Q: What does PBE0-D3(BJ) give for the gas-phase reaction Hf(NMe2)3(NEtMe) → HfH(NMe2)3 + MeN=CHMe (remark: not checked against measurements)?
A: The reaction enthalpy at 298 K is 178.8 kJ/mol and the reaction entropy at 298 K and 1 bar is 172 J/(mol K).

Q: What does DD-PBE0 on HSE06 geometries give for F on O's site next to interstitial H in alpha-Al2O3 (space group R-3c) (charge -1, spin 1/2, about C1 symmetry, nucleus: Al with 5 O at 1.85 to 2.13 Å, with the most spin) (remark: this charge is never the stable one)?
A: The quadrupole coupling eQVzz/h of ²⁷Al is -11.5 MHz and the net spin on the atom (in its Voronoi cell) is 0.290 electrons.

Q: What does HSE06 on r2SCAN geometries give for an O atom (neighbours Ga at 1.89 Å (which has 4 O), Ga at 2.08 Å (5 O), In at 2.27 Å (6 O), In at 2.31 Å (4 O); 2.75 Å from the defect) at an O vacancy holding one H (charge 0; as H on metal; the missing O was bonded to 1 In, 1 Ga and 1 Zn; nearest metals Ga at 1.8 Å, Zn at 2.1 Å, In at 2.5 Å, Zn at 2.7 Å and Zn at 3.2 Å) in amorphous InGaZnO4 (remark: not checked against measurements; a learned potential made the glass; it may ionize in a larger cell; this form is never the stable one in HSE06)?
A: The isotropic ¹⁷O hyperfine coupling is -86.0 MHz, the principal ¹⁷O hyperfine value (smallest in size) is -76.0 MHz, the principal ¹⁷O hyperfine value (middle in size) is -76.0 MHz and the principal ¹⁷O hyperfine value (largest in size) is -107 MHz.

Q: What does HSE06-D3(BJ)//r2SCAN+rVV10 give for the etch step (*Si)2GeF2 + HF(g) + H2O(g) → (*Si)GeF3 + *SiH + H2O(g) (HF breaking the Ge-Si back bond, with H2O as the proton's relay; once the site has reacted with 1 HF) on 2×1-reconstructed Si0.5Ge0.5(100) surface, one H per dimer atom (1.22 nm² cell, Ge site starting with 1.74 and 1.76 Å bonds to F and 2.39 and 2.39 Å bonds to Si) (remark: not checked against measurements; a better way to the gas may need less; one random arrangement of the alloy)?
A: The desorption energy of the gaseous product is 0.37 eV.

Task: estimate the DD-RSH-CAM result for a substitutional Zr impurity at the Be site (Zr_Be) in wurtzite BeO (space group P6_3mc, #186) (remark: a further charge may be stable).
Answer: highest stable charge 2 e and lowest stable charge -4 e

Task: estimate the r2SCAN meta-GGA result for P21/c HfO2 co-doped with 3.12% Sc on the cation sublattice and 1.56% H on the anion sublattice (unstressed, disorder represented by a single Hf31ScO63H quasirandom cell) (remark: not checked against measurements).
Answer: theoretical band gap (counting any defect levels) 4.6 eV

Task: estimate the r2SCAN + T-matrix and Boltzmann transport result for C on Hf's site in monoclinic HfO2 (space group P21/c) (neutral, C relaxed off the site, like an interstitial beside a vacancy, 1e20 defects/cm³) (remark: this method missed its lab check; the host's anharmonic force constants fit less well than usual).
Answer: mean phonon-defect scattering rate from the force-constant change alone (1.5 THz) 16 ns⁻¹, mean phonon-defect scattering rate from the force-constant change alone (2 THz) 62 ns⁻¹, mean phonon-defect scattering rate from the force-constant change alone (3 THz) 120 ns⁻¹, mean phonon-defect scattering rate from the force-constant change alone (4 THz) 110 ns⁻¹, mean phonon-defect scattering rate from the force-constant change alone (6 THz) 130 ns⁻¹ and mean phonon-defect scattering rate from the force-constant change alone (8 THz) 140 ns⁻¹

Q: What does LAK on r2SCAN geometries give for Be-doped InP (F-43m, 3.1×10²⁰ cm⁻³, 1.56% of In sites substituted) (regular array of uncharged dopant atoms, r2SCAN+rVV10-optimized cell of the undoped host, spin-orbit effects omitted) (remark: the same calculation in HSE06 missed its lab check)?
A: The theoretical change in the band gap (undoped host with as many holes in jellium) is 0.005 eV, the rise of the absorption edge (undoped host with as many holes in jellium) is 0.213 eV, the optical effective mass (undoped host with as many holes in jellium) is 0.539 m_e and the unscreened plasma energy (undoped host with as many holes in jellium) is 0.886 eV.

Q: What does CCSD(T)//ωB97X-D3(BJ) give for the gas-phase dissociative electron attachment e⁻ + ZrO → Zr⁻ + O (remark: not checked against measurements; some of this molecule's thresholds have a large triples correction; a ground state's spin is unsure; an atom's spin-orbit lowering may be too small)?
A: The thermochemical threshold energy at 0 K is 7.52 eV.

Task: estimate the transition-state theory on HSE06-D3(BJ)//r2SCAN+rVV10 result for the reaction [C2H3O2]* + Ru(dmpd)2 → dmpd* + [C2H3O2]Ru(dmpd) (Ru(dmpd)2 = bis(2,4-dimethylpentadienyl)ruthenium) at a full inhibitor layer of acetic acid (bound by AcOH + NH2* → C2H3O2* + NH3; 4.3 per nm²) on NH2/NH-terminated amorphous Si3N4 (4.3 NH2/nm², 4.3 NH/nm²) (surface cell area 1.16 nm², p = 10 Pa) (remark: not checked against measurements; from a constrained structure, not a true saddle; its edge-sharing tetrahedra may be unusually reactive; one patch of a glass that a learned potential made; the final products' energy is unknown; the slab has a lower form; with estimated vibrations).
Answer: log10 of the net rate per site in s⁻¹, ignoring competing reactions (150 °C) -63.7, log10 of the net rate per site in s⁻¹, ignoring competing reactions (250 °C) -51.9 and log10 of the net rate per site in s⁻¹, ignoring competing reactions (350 °C) -43.9

Q: What does r2SCAN+rVV10 give for Pca2₁ ZrO2 with 6.25% C on the cation sites (stress-free, one Zr30C2O64 SQS, monodomain, 1 = long axis, 3 = polarization direction with fluorite as the nonpolar reference)?
A: The clamped-ion piezoelectric constant e33 is 0.57 C/m², the internal-strain part of the piezoelectric constant e33 is -1.44 C/m² and the clamped-ion elastic constant C33 is 442 GPa.

Task: estimate the r2SCAN+rVV10 result for acetic acid adsorbed on Ir(111), with a quarter layer of O in fcc hollows (2×2) (undissociated, 0.98 molecules/nm²) (remark: at best metastable, as a reacted form is lower in r2SCAN+rVV10).
Answer: net Bader charge on the adsorbate 0.10 e and work function change on adsorption -1.03 eV

Q: What does HSE06 hybrid DFT give for a substitutional Au impurity at the Si site (Au_Si) in quartz (SiO2) (space group P3_221, #154) (total magnetic moment 0 μB for q = -1 and 1 μB for q = -2) (remark: a lower electronic state was found; such energies were too low in their lab check)?
A: The vertical photoionization energy (electron release from charge -2) is 3.87 eV and the vertical emission energy if radiative (hole capture at charge -2) is 3.95 eV.

Q: What does transition-state theory on r2SCAN+rVV10 give for MoO2Cl2 adsorbed on a full inhibitor layer of 1-hexyne (bound by BuCCH → C6H9* + ½ H2; 5.6 per nm²), less one molecule per cell, on pristine (100) surface of TiN (surface cell area 1.78 nm², p = 10 Pa) (remark: not checked against measurements; it binds more strongly between the inhibitors; with estimated vibrations)?
A: The log10 of the equilibrium fractional coverage by the intact molecule, ignoring reactions (400 °C) is -8.2.

Q: What does r2SCAN+rVV10 give for a zero-bias junction of w-Al0.67Sc0.33N(0001) with N-terminated TiN(111) on both sides (single-domain film of 8 cation layers, zigzag-chain ordering of the minority cation, abrupt interfaces, rocksalt TiN coherently strained to the film) (remark: not checked against measurements)?
A: The lower principal strain of the electrode to fit the film (positive if tensile) is -5.6 % and the higher principal strain of the electrode to fit the film (positive if tensile) is -5.1 %.

Task: estimate the optB88-vdW//r2SCAN+rVV10 result for the reaction benzotriazole → C6H5N3* (with its ring open) on Mo (110), bare (1.12 nm² supercell) (remark: r2SCAN+rVV10 missed its lab check on barriers).
Answer: activation barrier (from the adsorbed state) 0.09 eV and transition-state energy (relative to the separated reactants) -3.40 eV

Q: What does rev-vdW-DF2 on r2SCAN+rVV10 geometries give for lone Fe atom on a substrate-free h-BN monolayer having a single vacancy at an B site (remark: the same calculation in r2SCAN+rVV10 missed its lab check)?
A: The binding energy (at its deepest site, against the free atom, positive if bound) is 8.64 eV, the energy relative to the free atom (at the transition state for passing through) is -7.69 eV, the energy relative to an adatom on the pristine sheet (at its deepest site) is -8.35 eV and the energy relative to an adatom on the pristine sheet (at the transition state for passing through) is -7.40 eV.

Q: What does optB88-vdW//rev-vdW-DF2 give for surface-bound C6H6 on the Si-terminated (112) plane of tetragonal-phase MoSi2 (surface cell area 1.24 nm²) (remark: not checked against measurements; the surface itself rearranges; at best metastable in rev-vdW-DF2; a forced packing, past saturation; lies above a mixture of thinner and denser layers in rev-vdW-DF2)?
A: The mean adsorption energy per adsorbate (negative if bound) (2.4 per nm²) is 0.73 eV.

Q: What does PBE0-D3(BJ)/SMD//B3LYP-D4 with 12 explicit outer waters give for the reaction [Ag(H2O)4]⁺ + NH3 ⇌ [Ag(NH3)(H2O)]⁺ + 3 H2O in water (remark: the same calculation in ωB97M-V/SMD missed its lab check; the method's mean absolute error on like measurements is 2.2 log units)?
A: The log10 of the binding constant at 25 °C is 4.7.

Task: estimate the r2SCAN+rVV10//rev-vdW-DF2 result for the reaction N2H4* → 2 NH2* on Ru(0001) precovered with 1.9 (EtCp) per nm² (surface cell area 1.59 nm²) (remark: the same calculation in rev-vdW-DF2 missed its lab check on clean surfaces' barriers).
Answer: activation barrier from the adsorbed reactant 0.33 eV and reverse activation barrier from the separately adsorbed products 2.24 eV

Task: estimate the r2SCAN-D4//ωB97X-D3(BJ) result for the gas-phase ion-pair formation e⁻ + Si2H5(NiPr2) → SiH3SiH2NCH(CH3)2⁺ (rearranged) + iPr⁻ + e⁻ (parent molecule: (diisopropylamino)disilane) (remark: not checked against measurements).
Answer: thermochemical threshold energy at 0 K 8.14 eV

Q: What does B3LYP-D4/C-PCM with no outer waters give for aqueous [Ni(C2H4O7P2)(H2O)4]²⁻ (octahedral, triplet, ligand bound by 2 phosphoryl O, protonated at alcohol O; ligand, in any protonation state: 1-hydroxyethane-1,1-diphosphonate)?
A: The bond length from Ni to the ligand's phosphoryl O is 2.040 Å, the shortest bond length from Ni to water is 2.115 Å and the longest bond length from Ni to water is 2.136 Å.

Q: What does r2SCAN on HSE06 geometries give for Te on Si's site next to a vacancy of Si in diamond cubic Si (space group Fd-3m) (charge +1, spin 1/2, about Cs symmetry, nucleus: Si with 4 Si at 2.35 to 2.36 Å, 5.9 Å from the atom with the most spin) (remark: the isotropic part lacks core polarization)?
A: The isotropic ²⁹Si hyperfine coupling a is -11.7 MHz and the axial ²⁹Si hyperfine coupling b (A∥ = a + 2b) is -1.88 MHz.

Q: What does HSE06 hybrid DFT give for an interface-adjacent O vacancy in the Al2O3/In0.5Ga0.5As(001) heterostructure with a cation-terminated In0.5Ga0.5As surface (3.3 Å into the amorphous Al2O3 from interface 2, the lower cation-terminated (001) face of In0.5Ga0.5As against Al2O3, at a site bonded to 3 Al) (remark: one site in one model; this method missed its lab check)?
A: The isotropic Al-27 hyperfine coupling of the atom with the most spin (charge state +1) is 329.4 MHz.

Task: estimate the HSE06 on r2SCAN+rVV10 geometries result for polar orthorhombic (Pca21) HfO2 with Fe on 12.5% of the cation sites and compensating vacancies on 3.12% of the O sites (stress-free, one quasi-random Hf28Fe4O62 cell, uniform polarization reversal through the tetragonal structure) (remark: not checked against measurements).
Answer: switching barrier 86.3 meV per formula unit

Q: What does binary-encounter-Bethe (BEB) theory on Hartree-Fock orbitals with an ωB97M-V threshold give for gaseous Ta(NtBu)(NEtMe)2 (name: (tert-butylimido)bis(ethylmethylamido)tantalum) (remark: not checked against measurements; Hartree-Fock's electronic state may differ from DFT's)?
A: The total electron-impact ionization cross section at 8 eV is 0.357 Å², the total electron-impact ionization cross section at 10 eV is 1.04 Å², the total electron-impact ionization cross section at 12 eV is 2.42 Å², the total electron-impact ionization cross section at 15 eV is 5.61 Å², the total electron-impact ionization cross section at 20 eV is 13.6 Å² and the total electron-impact ionization cross section at 30 eV is 25.7 Å².

Q: What does optB88-vdW//rev-vdW-DF2 give for H atom transfer from adsorbed Co(CH2CHCH2) to the Si-terminated CoSi2(111) surface, leaving Co(CH2CHCH)* (remark: the same calculation in rev-vdW-DF2 missed its lab check)?
A: The activation barrier from the adsorbed reactant is 1.31 eV.

Q: What does r2SCAN meta-GGA give for a Ga atom (bonded to 5 O; 3.54 Å from the defect) at an O vacancy holding two H (charge 0; as two H on metals; the missing O was bonded to 3 Ga; nearest metals Ga at 1.7 Å, Ga at 1.9 Å, Ga at 2.1 Å, Ga at 2.9 Å and Ga at 3.2 Å) in amorphous Ga2O3 (remark: such values missed their lab check; a learned potential made the glass)?
A: The quadrupole coupling C_Q of ⁷¹Ga is -18.1 MHz and the field-gradient asymmetry η is 0.79.

Task: estimate the HSE06 hybrid DFT result for a boron–nitrogen divacancy (V_B–V_N) in hexagonal BN (at the measured lattice, charge -1, spin 1/2, about C2v symmetry, nucleus: N with 3 B at 1.44 to 1.50 Å, 2.48 Å from the atom with the most spin, mean of 2 alike).
Answer: principal ¹⁴N hyperfine value (smallest in size) 7.56 MHz, principal ¹⁴N hyperfine value (middle in size) 7.58 MHz, principal ¹⁴N hyperfine value (largest in size) 11.4 MHz and core-polarization part of the isotropic ¹⁴N hyperfine coupling -1.02 MHz

Task: estimate the PBE0-D3(BJ)//ωB97X-D3(BJ) result for the prereaction complex for the ligand exchange RuCl2(CO)3(g) + Si2H6(g) → RuHCl(CO)3(g) + SiH3SiH2Cl(g) (spin-zero state) (remark: not checked against measurements).
Answer: enthalpy at 298 K relative to the separated reactants -71.4 kJ/mol

Task: estimate the r2SCAN+rVV10 result for a single Cu adatom on Cu(110) at +1.5% biaxial strain.
Answer: distance to the nearest Cu atom (at the easiest hop's saddle) 2.30 Å, height above the clean surface's outermost atom (at the easiest hop's saddle) 1.06 Å, Bader charge (at the easiest hop's saddle) 0.01 e and magnitude of its Hirshfeld spin moment (at the easiest hop's saddle) 0.00 μB

Task: estimate the ωB97M-V/C-PCM//B3LYP-D4 result for the wet-etch step in which aqueous HF2⁻ breaks the Sc-O bond of the Sc2O3 cluster model Sc(OH)F(H2O)-OSc(OH)2(H2O) (explicit solvation by 3 further H2O, 1 mol dm⁻³ etchant, mechanism in which the metal first coordinates the new ligand) (remark: this method missed its lab check; the metal has fewer neighbors than in many solids, so may react far more easily than its film; the metal may hold too few waters; ωB97M-V's barriers on metals are below measured ones; forms with a further bridge, which can be much lower, were left out).
Answer: Gibbs energy barrier at 25 °C (largest rise from the reactants or any minimum reached first) 63.1 kJ/mol and log10 of the Eyring rate per bond in s⁻¹ (25 °C, 1 mol/L of etchant) 1.7